With r2SCAN+rVV10, we obtain for the reaction Si3H8(g) → SiH(SiH3)2* + H* (dissociative adsorption; SiH(SiH3)2 goes to the Ge rest atom and H to the Ge adatom) at an adatom and the nearest rest atom (bare Ge and bare Ge) on clean Ge(111)-2×2 with adatoms (1.66 nm² cell) (remark: this method missed its lab check on barriers) an activation barrier (from the adsorbed state) of 0.74 eV, a transition-state energy (relative to the separated reactants) of 0.28 eV, a reverse barrier of 0.68 eV and an overall barrier (largest rise from any state to a later one) of 0.74 eV.
With HSE06-D3(BJ)//r2SCAN+rVV10 with a CCSD(T) cluster correction, we obtain for the reaction O-AlMe(OiPr)* + H2O → O-AlMe(OH)* + iPrOH (co-reactant's ligand exchange; following O-H* + AlMe2(OiPr) → O-AlMe(OiPr)* + CH4; the grafted Al is bonded to one O and one OH of the surface) on hydroxylated α-cristobalite SiO2(101) (single silanols, 4.9 OH/nm²) (1.63 nm² cell) (remark: r2SCAN+rVV10 missed its lab check on barriers) an activation barrier (from the adsorbed state) of 0.46 eV, a transition-state energy (relative to the separated reactants) of -0.49 eV, a reverse barrier (from the adsorbed products) of 0.19 eV and an overall barrier (largest rise from any state to a later one, desorption included) of 1.50 eV.
Calculations on the reaction Si-N + HBr → Si-Br + H-N of one molecule with one Si-N bond in Si-rich a-SiN:H with 13 at.% H (Si52N56H16 model) (at one 1.78 Å bond picked for a low transition state, with the attacked Si bonded to 3 N and 1 Si, and the leaving N to 3 Si at angles of 103° and 113° to the bond) with r2SCAN+rVV10 (remark: barely checked against measurements; the glass is a bond-switching model; probably about 0.2 eV too low, to judge by coupled cluster on molecules; next to no barrier is left with zero-point energy; the attacked bond doesn't fully break) yield an activation barrier (from the molecule's lowest state beside the bond) of 0.06 eV.
With r2SCAN+rVV10, we obtain for the reaction N-H* + Ti(C5Me5)(OMe)3 → N-Ti(C5Me5)(OMe)2* + MeOH (first ligand exchange) on β-Si3N4(0001) with 6.0 NH2 and 6.0 NH per nm² (1.50 nm² cell) (remark: this method missed its lab check on barriers) an activation barrier (from the adsorbed state) of 1.31 eV, a transition-state energy (relative to the separated reactants) of 0.39 eV, a reverse barrier (from the adsorbed products) of 0.78 eV and an overall barrier (largest rise from any state to a later one, desorption included) of 1.31 eV.
With RPBE//r2SCAN+rVV10, we obtain for the reaction I* + H* → HI(g) (recombinative desorption) at an adatom and the nearest rest atom (Si-I and Si-H) on otherwise clean adatom-terminated Si(111)(2×2) (1.54 nm² cell) (remark: r2SCAN+rVV10 missed its lab check on barriers; no saddle was found) an activation barrier of 2.26 eV.
With RPBE//r2SCAN+rVV10, we obtain for the reaction SiH3Cl(g) → SiH3* + Cl* (dissociative adsorption; SiH3 goes to the Ge atom and Cl to the Sn atom) at the two atoms of one dimer (bare Ge and bare Sn) on H/Ge(001)-(2×1), H-covered everywhere but the reaction site (2.56 nm² cell) (remark: r2SCAN+rVV10 missed its lab check on barriers; a lower path may exist) an activation barrier (from the adsorbed state) of 0.50 eV, a transition-state energy (relative to the separated reactants) of 0.76 eV, a reverse barrier of 1.48 eV and an overall barrier (largest rise from any state to a later one) of 0.76 eV.
With rev-vdW-DF2//r2SCAN+rVV10, we obtain for the reaction Ti(OiPr)4 → Ti(OiPr)3* + OiPr* (dissociative adsorption) on m-ZrO2(-111) surface, adsorbate-free (1.33 nm² cell) (remark: r2SCAN+rVV10 missed its lab check on barriers; a higher saddle may lie on the way; the saddle covers only a later part of the step) an activation barrier (from the adsorbed state) of 0.54 eV and a transition-state energy (relative to the separated reactants) of -2.78 eV.
Calculations on the etch step Cl2(g) → Cl (on 1 O) + Cl (on 1 W) (Cl2 breaking its Cl-Cl bond) on clean (001) facet of m-WO3 (1.08 nm² cell) with HSE06-D3(BJ)//r2SCAN+rVV10 (remark: not checked against measurements) yield an activation barrier (from the adsorbed state) of 1.81 eV, a transition-state energy (relative to the separated reactants) of 1.32 eV, a reverse barrier of 0.56 eV and an overall barrier (largest rise from any state to a later one) of 1.81 eV.
With ωB97M-V//r2SCAN+rVV10, we obtain for the reaction O-Al(OiPr)2* + H2O → O-Al(OH)(OiPr)* + iPrOH (co-reactant's ligand exchange; following O-H* + Al(OiPr)3 → O-Al(OiPr)2* + iPrOH; the grafted Al is bonded to one O and two OH of the surface) on hydroxylated alpha-Al2O3 (0001) surface with 15.3 bridging OH groups per square nanometre (1.37 nm² cell) (remark: r2SCAN+rVV10 missed its lab check on barriers) an activation barrier (from the adsorbed state) of 0.45 eV, a transition-state energy (relative to the separated reactants) of -0.24 eV, a reverse barrier (from the adsorbed products) of 0.13 eV and an overall barrier (largest rise from any state to a later one, desorption included) of 0.86 eV.
Calculations on the ligand transfer Cl* + Ga(CH3)3 → CH3* + GaCl(CH3)2, which hands CH3 to a top Ni atom (originally bonded to 5 Cl) on (10-14)-oriented NiCl2 surface (1.44 nm² cell) with r2SCAN+rVV10 (remark: this method missed its lab check on barriers; a higher saddle may lie on the way; a lower path may exist; the saddle may be that of another motion) yield an activation barrier (from the adsorbed state) of 1.32 eV, a transition-state energy (relative to the separated reactants) of 0.45 eV and a reverse barrier (from the adsorbed products) of 0.01 eV.
With RPBE//r2SCAN+rVV10, we obtain for the etch step (*Si)2Si(OH)2 + H2O(g) + H2O(g) → (*Si)Si(OH)3 + *SiH + H2O(g) (H2O breaking the Si-Si back bond, with a second H2O as the proton's relay; once the site has reacted with 1 H2O) on Si0.5Ge0.5(100)-(2×1), with one H on each dimer atom (at the Si that starts bonded to O at 1.64, O at 1.65, Si at 2.36 and Si at 2.36 Å, whose 2.36 Å bond breaks, 1.22 nm² cell) (remark: r2SCAN+rVV10 missed its lab check on barriers; one random arrangement of the alloy) an activation barrier (from the adsorbed state) of 1.86 eV, a transition-state energy (relative to the separated reactants) of 1.41 eV and a reverse barrier (from the adsorbed products) of 1.58 eV.
With HSE06-D3(BJ)//r2SCAN+rVV10, we obtain for the reaction Cl* + H* → HCl(g) (recombinative desorption) at two top atoms that face each other across a trough (In-Cl and Sb-H) on otherwise clean InSb(110) (1.80 nm² cell) (remark: r2SCAN+rVV10 missed its lab check on barriers) an activation barrier of 0.47 eV, a reverse barrier (from the adsorbed products) of 0.17 eV and an overall barrier (largest rise from any state to a later one, desorption included) of 0.80 eV.
Calculations on the reaction H2O(g) + H* → OH* + H2(g) (exchange with a surface group; the molecule's H atom bonds to the surface group's H atom, and the rest of the molecule stays on the surface) at a surface In atom on H-covered InN(0001) (H on three top atoms in four, 1.30 nm² cell) with rev-vdW-DF2//r2SCAN+rVV10 (remark: not checked against measurements) yield an activation barrier (from the adsorbed state) of 0.62 eV, a transition-state energy (relative to the separated reactants) of -0.34 eV and a reverse barrier (from the adsorbed products) of 0.25 eV.
Calculations on the etch step *In + *PH2 + HF(g) → *In-F + PH3(g) (HF turning PH2 into PH3; once the site has reacted with 2 HF) on bare InP(110) slab (1.47 nm² cell) with HSE06-D3(BJ)//r2SCAN+rVV10 (remark: not checked against measurements; a higher saddle may lie on the way; the saddle covers only a later part of the step) yield an activation barrier (from the adsorbed state) of 0.61 eV and a transition-state energy (relative to the separated reactants) of -0.03 eV.
With RPBE//r2SCAN+rVV10, we obtain for the reaction AsH2C(CH3)3(g) → AsHC(CH3)3* + H* (dissociative adsorption; AsHC(CH3)3 goes to the Ga atom and H to the P atom) at the two atoms of one dimer (bare Ga and bare P) on clean GaP(001)-2×4 with heterodimers (2.36 nm² cell) (remark: r2SCAN+rVV10 missed its lab check on barriers) an activation barrier (from the adsorbed state) of 0.76 eV, a transition-state energy (relative to the separated reactants) of 0.55 eV and a reverse barrier of 1.02 eV.
With r2SCAN+rVV10, we obtain for the reaction O-H* + SiH(NMe2)3 → O-SiH(NMe2)2* + HNMe2 (first ligand exchange) on hydroxylated monoclinic HfO2(001) surface bearing 7.6 bridging OH per nm² (1.06 nm² cell) (remark: this method missed its lab check on barriers) an activation barrier (from the adsorbed state) of 0.21 eV, a transition-state energy (relative to the separated reactants) of -0.93 eV and a reverse barrier (from the adsorbed products) of 0.19 eV.